{"formula": "SrIr2Ge2", "sg": "I4/mmm", "xc": "r²SCAN", "enthalpy of formation [eV per atom]": -0.72}
{"formula": "double perovskite Cs2NaBiBr6", "xc": "r²SCAN+rVV10", "enthalpy of formation [eV per atom]": -1.56}